{"formula": "monolayer of MoS2, then modified (added F: 2.9 per nm²)", "case": "recoil ejection of MoF3S from the surface, kick along the outward normal to the group MoF3S as a whole, which has 1 Mo-S bond to the surface and whose Mo lies 1.57 Å below the highest atom, 1.40 nm² cell at 0 K", "xc": "r²SCAN+rVV10 on r²SCAN geometries", "remark": "not checked against measurements", "unrelaxed removal energy of neutral MoF3S (all atoms fixed) [eV]": 2.37}
{"formula": "fluorinated (001) surface of monoclinic ZrO2 with 7.5 bridging F per nm²", "case": "recoil ejection of O from the surface, momentum imparted along the outward normal to O lying 1.75 Å below the uppermost atom and held to the surface by 3 O-Zr bonds, 1.07 nm² surface cell at 0 K", "xc": "RPBE on r²SCAN geometries", "remark": "not checked against measurements", "rigid dissociation energy for loss of neutral O (no atoms relaxed) [eV]": 8.91}
{"formula": "InP(110) surface without adsorbates", "case": "recoil ejection of P from the surface, 1.47 nm² cell at 0 K, P with 3 P-In bonds to the surface lying 0.01 Å below the highest atom, kick at 50° from the outward normal and a random open azimuth", "xc": "HSE06 on r²SCAN geometries", "remark": "not checked against measurements", "rigid dissociation energy for loss of neutral P (no atoms relaxed) [eV]": 5.44}
{"formula": "reconstructed amorphous HfO2 with F", "case": "recoil ejection of F from the surface, momentum imparted along the outward normal to F lying 1.66 Å below the uppermost atom and held to the surface by 2 F-Hf bonds, 1.19 nm² surface cell at 0 K", "xc": "r²SCAN+rVV10 on r²SCAN geometries", "remark": "not checked against measurements; a learned potential made the glass", "rigid dissociation energy for loss of neutral F (no atoms relaxed) [eV]": 7.60}